[DFT-LDA] Al4CoRu3 (space group P4/mmm, no. 123), substitutional Ga impurity at the Co site, site fraction 1/4: density of electronic states g(E) within roughly 0.4 eV on either side of the Fermi level = 0.645 states/eV per atom
[r2SCAN-L] ordered NbAs0.375P0.625 (space group Pmm2, no. 25): density of electronic states g(E) within roughly 0.4 eV on either side of the Fermi level = 0.291 states/eV per atom
[HSEsol] AgPdO3 (space group Cmmm, no. 65), neutral Ag antisite on the Pd site, 30-atom supercell: density of electronic states g(E) within roughly 0.4 eV on either side of the Fermi level = 0.231 states/eV per atom
[HSEsol] Cu5Pd3 (space group Cmmm, no. 65): density of electronic states g(E) within roughly 0.4 eV on either side of the Fermi level = 0.252 states/eV per atom
[HISS] Bi4Ag3MgSr2 (space group C222, no. 21): density of electronic states g(E) within roughly 0.4 eV on either side of the Fermi level = 0.105 states/eV per atom
[HSE06 hybrid DFT] Ru3WGe4 (space group R3, no. 146): density of electronic states g(E) within roughly 0.4 eV on either side of the Fermi level = 0.423 states/eV per atom
[DFT (PBEsol)] YRhAu2 (space group P4/mmm), neutral Rh-on-Au antisite, 32-atom cell (remark: doubtful): density of electronic states g(E) within roughly 0.4 eV on either side of the Fermi level = 0.282 states/eV per atom
[GAM] Bi2YbO4I (space group P4/mmm, no. 123), substitutional N impurity at the O site, site fraction 1/16: density of electronic states g(E) within roughly 0.4 eV on either side of the Fermi level = 0.625 states/eV per atom
[r2SCAN meta-GGA] GaFe3 (space group Pm-3n, no. 223), substitutional Co impurity at the Fe site, site fraction 1/24: density of electronic states g(E) within roughly 0.4 eV on either side of the Fermi level = 0.554 states/eV per atom, spin polarization near the Fermi level = -31.40 %, total magnetization of the cell = 60.08 Bohr magnetons, largest atomic spin magnetic moment = 2.776 Bohr magnetons
[MS-B86bl] L12 Pd3Fe, substitutional Au impurity at the Fe site, site fraction 1/8: density of electronic states g(E) within roughly 0.4 eV on either side of the Fermi level = 0.787 states/eV per atom, spin polarization near the Fermi level = -34.73 %, total magnetization of the cell = 31.05 Bohr magnetons, largest atomic spin magnetic moment = 3.428 Bohr magnetons
[BLYP] Ga3InPt4Y2 (space group P-4m2, no. 115): density of electronic states g(E) within roughly 0.4 eV on either side of the Fermi level = 0.521 states/eV per atom
[DFT-LDA] PtRh2Mg5 (space group Pbam, no. 55), neutral Mg vacancy (13-fold site), 32-atom supercell: density of electronic states g(E) within roughly 0.4 eV on either side of the Fermi level = 0.375 states/eV per atom
[rVV10] HfTe3 (hafnium tritelluride) (space group P21/m, no. 11), substitutional Bi impurity at the Hf site, site fraction 1/8: density of electronic states g(E) within roughly 0.4 eV on either side of the Fermi level = 0.397 states/eV per atom
[DFT (PBEsol)] RhZrMg2 (space group C2/m, no. 12), neutral Rh vacancy, 32-atom supercell: density of electronic states g(E) within roughly 0.4 eV on either side of the Fermi level = 0.620 states/eV per atom
[HISS] Hf8C5N3 (space group R-3m, no. 166), neutral C vacancy (site 1 of 3), 32-atom supercell: density of electronic states g(E) within roughly 0.4 eV on either side of the Fermi level = 0.182 states/eV per atom
[DFT (PBEsol)] TaRuCoAl (space group F-43m), Zn substituting for Al, 1 in 8: density of electronic states g(E) within roughly 0.4 eV on either side of the Fermi level = 0.591 states/eV per atom, spin polarization near the Fermi level = 35.79 %, total magnetization of the cell = 6.358 Bohr magnetons, largest atomic spin magnetic moment = 0.735 Bohr magnetons